* Nb in I4/mmm, neutral Nb vacancy, under +1.5% of biaxial strain in the (001) plane, 32-atom cell, from the pure elements: PET-OMat-S (machine-learned potential) ΔEf 2.6 eV [measured: Nb (bcc, Im-3m): vacancy formation energy 2.65 eV]
* A-La2O3, V_{La}[0], (0001) biaxial strain ε = +1%, 30-atom cell, O-rich limit: MACE-MPA-0 (machine-learned potential) ΔEf 1.8 eV
* Li2TaNbO6 in R3, neutral Li vacancy (site 1 of 2), 40-atom cell, from the pure elements: PET-OMat-S (machine-learned potential) ΔEf 4.1 eV
* ordered ZnS0.5Se0.5 in P-4m2, S_{Se}[0], 32-atom host supercell, chemical potentials taken from the elemental phases: MACE-MPA-0 (machine-learned potential) ΔEf -0.2 eV
* rutile-type SiO2, V_{Si}[0], in the silicon-rich limit, using a cell of 24 atoms: RPBE (remark: doubtful: it includes the strain energy of another functional's geometry) ΔEf 13.0 eV
* ordered In0.25Ga0.75Se in P2_1/m, V_{Ga}[0] (site 2 of 3), 32-atom host supercell, chemical potentials taken from the elemental phases: MACE-MPA-0+D3(BJ) (machine-learned potential) ΔEf 2.6 eV
* LiBaH3 in Pm-3m, neutral H vacancy, 40-atom cell, from the pure elements: SevenNet-0 (machine-learned potential) ΔEf 0.6 eV
* ordered In0.25Al0.75As0.25P0.25Sb0.5 in Pmm2, In_{P}[0], 32-atom host supercell, chemical potentials taken from the elemental phases: PET-MAD-S 1.6 (machine-learned potential) ΔEf 2.6 eV
* Ta3Nb4VN8 in Cm, neutral vanadium-on-Nb antisite defect (site 4 of 4), 32-atom host supercell, chemical potentials taken from the elemental phases: r²SCAN+SOC (remark: doubtful: it includes the strain energy of another functional's geometry) ΔEf 0.3 eV
* Ga2NAs in P3m1, V_{As}[0], 36-atom host supercell, chemical potentials taken from the elemental phases: DFT-PBE ΔEf 0.4 eV
* Zr3NbC4 in R-3m, Nb_{Zr}[0] (site 2 of 2), 32-atom host supercell, chemical potentials taken from the elemental phases: DFT-PBE ΔEf 0.5 eV
* ordered Ga0.5Al0.5P in R3m, Al_{Ga}[0], 28-atom host supercell, chemical potentials taken from the elemental phases: LAK (remark: doubtful: it includes the strain energy of another functional's geometry) ΔEf -0.4 eV
* CaBe2Ge2 in P4/nmm, Ca_{i}[0], 30-atom host supercell, chemical potentials taken from the elemental phases: DFT-PBE ΔEf 4.3 eV
* Ti2HfCN2 in P3m1, V_{Hf}[0], 24-atom host supercell, chemical potentials taken from the elemental phases: DFT-PBEsol ΔEf 5.5 eV
* ZnSiO3 in C2/m, neutral Si vacancy, 30-atom cell, from the pure elements: AM05 (remark: doubtful: it includes the strain energy of another functional's geometry) ΔEf 13.3 eV
* double perovskite Ba2CaOsO6, Ca_{Ba}[0], 30-atom host supercell, chemical potentials taken from the elemental phases: DFT (LDA) ΔEf 0.9 eV